ScTeSe4 (space group C2/m), sheet, 1 layer by rVV10 → cleavage energy Ecl 0.45 J/m2
tetragonal NaLiTe (space group P4/nmm, tetragonal), (100) slab, 11.2 Å film by HSE06 → mean NN distance 2.824 Å, slab thickness between the outermost nuclei 8.985 Å, min. internuclear distance 2.620 Å